First-principles data

The reaction O-H* + Hf(OiPr)4 → O-Hf(OiPr)3* + iPrOH (Hf(OiPr)4 = tetraisopropoxohafnium) at a full inhibitor layer of acetic acid (bound by AcOH + OH* → C2H3O2* + H2O; 3.4 per nm²), less one molecule per cell, on amorphous SiO₂ with 4.1×10¹⁴ OH/cm² (1.45 nm² cell) was studied in r²SCAN+rVV10 (remark: not checked against measurements; an unconfirmed saddle; one patch of a glass that a learned potential made; the slab has a lower form), where its transition-state energy (relative to the separated reactants) equals -1.03 eV, its activation barrier (from the adsorbed state) equals 0.71 eV and its shift of the transition-state energy by the inhibitor (inhibited less uninhibited surface, each at its best site) equals 0.29 eV.
The reaction RuO4 → RuO3* + O* at a full inhibitor layer of bis(dimethylamino)dimethylsilane (bound by SiMe2(NMe2)2 → SiC6H17N2* + ½ H2; 1.9 per nm²), less one molecule per cell, on bare Ru(0001) (1.57 nm² cell) was studied in optB88-vdW//r²SCAN+rVV10 (remark: not checked against measurements; an unconfirmed saddle), where its transition-state energy (relative to the separated reactants) equals -5.07 eV and its shift of the transition-state energy by the inhibitor (inhibited less uninhibited surface, each at its best site) equals -0.51 eV.
The reaction WF6 → WF5* + F* at a full inhibitor layer of aniline (bound by aniline + OH* → C6H6N* + H2O; 4.5 per nm²), less one molecule per cell, on amorphous Al₂O₃ with 7.2×10¹⁴ OH/cm² (1.11 nm² cell) was studied in rev-vdW-DF2//r²SCAN+rVV10 (remark: not checked against measurements; an unconfirmed saddle; one patch of a glass that a learned potential made; the slab has a lower form), where its transition-state energy (relative to the separated reactants) equals 1.20 eV, its activation barrier (from the adsorbed state) equals 1.72 eV and its shift of the transition-state energy by the inhibitor (inhibited less uninhibited surface, each at its best site) equals 2.29 eV.
Within HSE06-D3(BJ)//r²SCAN+rVV10, the reaction Ru(tmm)(CO)3 → Ru(tmm)(CO)2* + CO (Ru(tmm)(CO)3 = tricarbonyl(trimethylenemethane)ruthenium) at a full inhibitor layer of acetylacetone (enol) (bound by Hacac + NH2* → C5H7O2* + NH3; 3.4 per nm²) on a-Si₃N₄ with 4.3 NH₂/nm² and 4.3 NH/nm² (1.16 nm² cell) (remark: not checked against measurements; from a constrained structure, not a true saddle; its edge-sharing tetrahedra may be unusually reactive; one patch of a glass that a learned potential made; the slab has a lower form) is found to have a transition-state energy (relative to the separated reactants) of 6.04 eV, an activation barrier (from the adsorbed state) of 6.54 eV and a shift of the transition-state energy by the inhibitor (inhibited less uninhibited surface, each at its best site) of 5.20 eV.
Within ωB97M-V//r²SCAN+rVV10, the reaction [C4H11O3P]* + Ru(tmm)(CO)3 → [C4H11O3P]Ru(tmm)(CO)2* + CO (Ru(tmm)(CO)3 = tricarbonyl(trimethylenemethane)ruthenium) at a full inhibitor layer of butylphosphonic acid (bound by BuPO3H2 + OH* → PC4H10O3* + H2O; 3.3 per nm²) on amorphous HfO2 with 6.7 OH per nm² (1.19 nm² cell) (remark: not checked against measurements; one patch of a glass that a learned potential made) is found to have a transition-state energy (relative to the separated reactants) of 1.54 eV, an activation barrier (from the adsorbed state) of 2.18 eV, a reaction energy (from the separated reactants to the adsorbed products) of 1.04 eV and a reaction energy (from the separated reactants to the separated products) of 1.19 eV.
The reaction HfCl4 → HfCl4* (between the inhibitors) at a full inhibitor layer of (dimethylamino)trimethylsilane (bound by SiMe3(NMe2) → SiC5H14N* + ½ H2; 2.0 per nm²) on clean (110) surface of tungsten (1.48 nm² cell) was studied in rev-vdW-DF2//r²SCAN+rVV10 (remark: not checked against measurements; the inhibitors move aside, over an unknown barrier; the top may be a constrained point on the way into the layer), where its transition-state energy (relative to the separated reactants) equals 0.13 eV and its activation barrier (from the adsorbed state) equals 0.46 eV.